According to PBEsol, CsRbLiInCl6 (F-43m) (remark: doubtful: the cell and its end members may not have kept one structure) has an energy of mixing from Rb2LiInCl6 and Cs2LiInCl6 in the Fm-3m structure of 0.777 meV/atom.